Calculated properties

r²SCAN predicts that Ba3Pt3Si [P-62m] has a ρ$_{calc}$ of 7.72 g/cm3, a cohesive energy of the solid of 4.71 eV per atom and an electronic density of states at the Fermi level N(E$_{F}$) of 0.369 per eV per atom.
r²SCAN predicts that MgSn$_{3}$Te$_{4}$ [Pm-3m, no. 221] has a ρ$_{calc}$ of 5.98 g/cm3, a cohesive energy of the solid of 2.99 eV per atom and an electronic density of states at the Fermi level N(E$_{F}$) of 0.01 per eV per atom.
r²SCAN gives Ra$_{2}$Nb$_{2}$O$_{7}$ [Cmc2$_{1}$, no. 36] a ρ$_{calc}$ of 7.06 g/cm3 and a cohesive energy of the solid of 6.34 eV per atom.
PBEsol predicts that trigonal KTi2N3 [P-3m1, #164] has a ρ$_{calc}$ of 4.26 g/cm3.
r²SCAN predicts that NaBa$_{2}$Cu$_{3}$As$_{3}$ [P-62m, no. 189] has a ρ$_{calc}$ of 5.51 g/cm3, an energy above the convex hull of competing phases of 14 meV per atom, a cohesive energy of the solid of 3.54 eV per atom and an electronic density of states at the Fermi level N(E$_{F}$) of 0.20 per eV per atom.
PBEsol predicts that MgPd2In [Fm-3m] has a ρ$_{calc}$ of 8.95 g/cm3 and an electronic density of states at the Fermi level N(E$_{F}$) of 0.37 per eV per atom.
r²SCAN+U gives YAc$_{2}$CoO$_{6}$ [R-3, no. 148] a ρ$_{calc}$ of 8.58 g/cm3 and an energy above the convex hull of competing phases of 44 meV per atom.
r²SCAN predicts that RhIr3Al4 [P4/mmm] has a ρ$_{calc}$ of 12.24 g/cm3, an energy above the convex hull of competing phases of 0 meV per atom, a cohesive energy of the solid of 6.22 eV per atom and an electronic density of states at the Fermi level N(E$_{F}$) of 0.19 per eV per atom.
r²SCAN predicts that ReBe$_{12}$ [I4/mmm, no. 139] has a ρ$_{calc}$ of 4.58 g/cm3, an energy above the convex hull of competing phases of -7 meV per atom, a cohesive energy of the solid of 4.20 eV per atom and an electronic density of states at the Fermi level N(E$_{F}$) of 0.17 per eV per atom.
r²SCAN+U gives La$_{2}$CoAlO$_{6}$ [R-3, no. 148] a ρ$_{calc}$ of 6.99 g/cm3 and an energy above the convex hull of competing phases of -1 meV per atom.
rev-vdW-DF2 predicts that SrCu$_{2}$O$_{3}$ [Cmmm, no. 65] has a ρ$_{calc}$ of 5.46 g/cm3 and an energy above the convex hull of competing phases of 22 meV per atom.
r²SCAN predicts that Pb$_{2}$OF$_{2}$ [P4$_{2}$/mcm, no. 132] has a ρ$_{calc}$ of 7.62 g/cm3, an energy above the convex hull of competing phases of 17 meV per atom and a cohesive energy of the solid of 4.08 eV per atom. Experimentally, Pb2OF2 (P42/nmc) has a density of 8.16 g/cm³ (single crystal, measured density).
r²SCAN gives epsilon-Ni$_{3}$N a ρ$_{calc}$ of 8.22 g/cm3, an energy above the convex hull of competing phases of 31 meV per atom, a cohesive energy of the solid of 4.66 eV per atom and an electronic density of states at the Fermi level N(E$_{F}$) of 0.53 per eV per atom. As measured, Ni3N (hexagonal, P6322) has a density of 7.66 g/cm³.
PBEsol predicts that orthorhombic Ir4ZnB3 [Pmmm, #47] has a ρ$_{calc}$ of 15.32 g/cm3 and an electronic density of states at the Fermi level N(E$_{F}$) of 0.31 per eV per atom.
PBEsol predicts that IrO$_{2}$ [P-3m1, no. 164] has a ρ$_{calc}$ of 9.70 g/cm3 and an electronic density of states at the Fermi level N(E$_{F}$) of 0.91 per eV per atom. When IrO2 (tetragonal, P42/mnm) is measured, the density is 11.72 g/cm³.
r²SCAN predicts that ScSn$_{2}$TaO$_{6}$ [R3m, no. 160] has a ρ$_{calc}$ of 6.72 g/cm3, an energy above the convex hull of competing phases of 129 meV per atom and a cohesive energy of the solid of 6.08 eV per atom.